When an O atom (neighbours Ga at 1.82 Å (which has 4 O), Zn at 2.04 Å (4 O), In at 2.14 Å (6 O), Zn at 2.24 Å (4 O)) in amorphous InGaZnO4 (cooled at 3 K/ps) (defect-free, quenched sample 3, 1 eV broadening, energy scale calibrated to ZnO's measured peak) is calculated with r2SCAN with a full core hole (remark: not checked against measurements; a learned potential made the glass), the absolute height of the 1st of 2 peaks in the oxygen K-edge absorption spectrum is 1.39 Mb and the O K-edge XAS peak cross-section (peak 2 of 2) is 0.51 Mb.